Calculated properties

formula & symmetry & case & method & relative energy ΔE_PBEsol referenced to the lower-energy structure reported for the trial [meV per atom] \\
\hline
orthorhombic WTcIr2 & No. 25 & compare: structure & PBEsol against the same structure & 24 \\